Computed values

With r2SCAN on r2SCAN+rVV10 geometries, we obtain for a surface Al atom (bonded to 5 O, and to F of the adsorbate; 2.1 Å below the adsorbate-free surface's top heavy atom) beside intact adsorbed CH2F2 on amorphous Al₂O₃ surface with OH at an areal density of 7.2 nm⁻² (adsorbed at an areal density of 0.90/nm²) (remark: one small patch, and a learned potential made the glass; the surface is metastable, as it has a lower form) a Bader effective charge of aluminum in the ground state of 2.52 e and an Al Bader charge (core-hole state, incl. hole charge) of 2.97 e.